Computed values

Crystal	Case	Functional	Remark	ΔE relative to the polar phase [meV per 5-atom cell]	Absolute value of the vacuum-level step across it [V]	Thickness d (outermost atomic plane to outermost atomic plane) [Å]
1L In$_2$SSe$_2$ (α-In$_2$Se$_3$ prototype, bottom→top Se-In-S-In-Se)	lowest form kept from a search in a 1×2 cell, on the polar form's lattice, space group P3m1	r2SCAN+rVV10	not checked against measurements; only roughly relaxed, and may have returned to the polar or another known form	0.00	1.50	6.56